Simulation summary

Compound	Symmetry	Case	Functional	Calculated Eg [eV]	measured
Cd3Pt4Li	I4/mmm	-	HSE06	0.00	-
TiGe3C4	P3m1	-	GFN1-xTB (tight binding)	0.87	-
Cs5H3F2	C2/m	+1.2% biaxial strain in the (001) plane	LDA	2.52	-
Sn5C3	I-42m	-	PBE0	0.40	-
Al3P2Sb	P3m1	uniaxial strain ∥ [11-20]: -1.6%	r2SCAN0	1.47	-
GeS2	P3121	+1.5% biaxial strain in the (0001) plane, other dimensions held	HISS	3.63	unstrained GeS2 (phase not stated): band gap 3.4 eV
RbPSe3	Immm	-	HSE06	1.89	-
AgInC4N4	P-43m	at p = 1.5 GPa	HSE06	5.65	-
YTiNO2	I212121	-	PBEsol	1.38	-
Ti6As	P-31m	-	MS0	0.00	-
Zn2GaAl	C2/m	at 8 GPa	HSE06	0.00	-
ScCu2In	Fm-3m	using the GdCu2In cell parameters	HSE12s	0.00	-
AgInSTe	Cc	-	HSE06	1.15	-
Ir4Ni	R-3m	-1% equibiaxial strain in (0001)	PBEsol	0.00	-
Li7TaO6	R3	+1.2% biaxial strain in the (0001) plane	HSE06	5.62	-
corundum-type In2S3	-	[0001]–[1-100] shear strain: +1.5%	DD-r2SCANH	1.77	unstrained In2S3 (β, I41/amd): band gap 2.0 eV
LuCuO2	P63/mmc	-0.5% equibiaxial strain in (10-10)	DD-RSH-CAM	4.94	-
PbMgSnS3	Imm2	-	PBEsol	0.25	-
In2GaAsSb2	P-4m2	-	r2SCAN	0.00	-
beta-Ga2O3	C2/m	at 15 GPa	optPBE-vdW	2.95	Ga2O3 (monoclinic, C2/m) at ambient pressure: band gap 4.9 eV
AuCu I	-	uniaxial strain ∥ [100]: +2%	LDA+SOC	0.00	-
TiSi3C4	P3m1	-	GFN1-xTB (tight binding)	0.52	-
Cu2TeI6	R-3	-	HSE06+D3	2.11	-
Pb2VO4	I4/mmm	using the Ba2VO4 cell parameters	PBEsol	0.00	-